The (100) surface of BiVO4 (P4/nbm) (11.2 Å film) was studied in PBEsol, where its avg. NN distance r_NN equals 1.818 Å, its slab thickness between the outermost nuclei equals 10.28 Å and its shortest interatomic distance d_min equals 1.659 Å.

Within PBE+D3(BJ), a sheet of BiSbSeTe2 (Pm) (2 layers) is found to have an avg. NN distance r_NN of 2.957 Å, a height difference Δz between the highest and lowest atoms of 17.34 Å and an average interlayer spacing of 9.941 Å.

Within PBEsol, the (11-20) surface of NaBa3N (P63/mmc) (12.5 Å film) is found to have an avg. NN distance r_NN of 2.982 Å, a slab thickness between the outermost nuclei of 11.96 Å and a shortest interatomic distance d_min of 2.644 Å.

the PtCuAl (010) surface (Ima2) (d_slab = 6.5 Å) was studied in PBE, where its avg. NN distance r_NN equals 2.419 Å, its slab thickness between the outermost nuclei equals 4.737 Å and its shortest interatomic distance d_min equals 2.298 Å.